Computed values

1. Si(111) with one H bonded to every outermost Si atom, etch step (*Si)SiF3 + HF(g) → *SiH + SiF4(g) (HF breaking the last Si-Si back bond), 1.15 nm² cell: transition-state theory on RPBE//r2SCAN+rVV10 (remark: r2SCAN+rVV10 missed its lab check on barriers) log10 r (r in s⁻¹ per free site) from the gas phase at 1 Torr, 25 °C -23.8, log10 r (r in s⁻¹ per free site) from the gas phase at 1 Torr, 250 °C -12.5, log10 r (r in s⁻¹ per free site) from the gas phase at 1 Torr, 600 °C -6.4
2. amorphous SiO$_2$ slab carrying 4.1 F atoms per nm² of surface, etch step (*O)2SiF2 + COF2(g) → (*O)SiF3 + *OCOF (COF2 breaking the Si-O back bond), at the Si that starts bonded to F at 1.56, F at 1.58, O at 1.60 and O at 1.61 Å, whose 1.61 Å bond breaks, 1.45 nm² cell: transition-state theory on HSE06-D3(BJ)//r2SCAN+rVV10 (remark: r2SCAN+rVV10 missed its lab check on barriers; one patch of a glass that a learned potential made; one site of one small amorphous model; the surface is metastable, as it has a lower form) log₁₀ of the barrier-crossing rate (s⁻¹ per free site) from the gas phase at 25 °C and 1 Torr -28.3, log₁₀ of the barrier-crossing rate (s⁻¹ per free site) from the gas phase at 250 °C and 1 Torr -15.9, log₁₀ of the barrier-crossing rate (s⁻¹ per free site) from the gas phase at 600 °C and 1 Torr -9.0, log base 10 of the per-second reaction rate constant of the adsorbed species at 25 °C -22.3, log base 10 of the per-second reaction rate constant of the adsorbed species at 250 °C -8.1, log base 10 of the per-second reaction rate constant of the adsorbed species at 600 °C -0.6